{"formula": "Si vacancy with added 4 H near the interface of HfO₂ on Si(001)", "case": "3.1 Å deep in Si, interface 1, top HfO₂/Si(001) interface", "xc": "TASK", "remark": "one site in one model; shallow levels aren't counted; its depth differs with its charge", "stable charge with the Fermi level at the VBM of Si [e]": 2, "stable charge with the Fermi level at the CBM of Si [e]": 0.00}